{"compound": "TiRu3Al5", "space_group": "Imm2, #44", "method": "r2SCAN", "density of states within about 0.2 eV of the Fermi energy [states/eV per atom]": 0.401}
{"compound": "Ga4NAsSb2", "space_group": "P3m1", "method": "vdW-DF2", "density of states within about 0.2 eV of the Fermi energy [states/eV per atom]": 0.205}
{"compound": "Ag3Cu7", "space_group": "C2/m", "method": "vdW-DF", "density of states within about 0.2 eV of the Fermi energy [states/eV per atom]": 0.270}
{"compound": "ordered In0.5Ga0.5As0.25Sb0.75", "space_group": "R-3m, #166", "system": "-2.25% uniaxial strain along [0001], other dimensions held", "method": "AM05", "remark": "doubtful", "density of states within about 0.2 eV of the Fermi energy [states/eV per atom]": 0.583}
{"compound": "CoCu8", "space_group": "I4/mmm", "method": "r2SCAN", "density of states within about 0.2 eV of the Fermi energy [states/eV per atom]": 0.322, "spin polarization near E_F [%]": -9.82, "maximum spin magnetic moment on a single atom [μB]": 1.836}
{"compound": "Hf3ZrCN2", "space_group": "R3m", "method": "r2SCAN", "remark": "doubtful: the cell's symmetry or starting geometry may have kept it from a lower structure", "density of states within about 0.2 eV of the Fermi energy [states/eV per atom]": 0.529}
{"compound": "Zr3NbCN3", "space_group": "P4/mmm, #123", "method": "r2SCAN", "density of states within about 0.2 eV of the Fermi energy [states/eV per atom]": 0.352}
{"compound": "Fe2PtB2", "space_group": "P4/mbm, #127", "system": "on the lattice of Fe2NiB2", "method": "PBEsol", "density of states within about 0.2 eV of the Fermi energy [states/eV per atom]": 0.809, "spin polarization near E_F [%]": -20.69, "maximum spin magnetic moment on a single atom [μB]": 1.261, "orbital moment m_orb of the most strongly magnetic element [μB]": -0.001}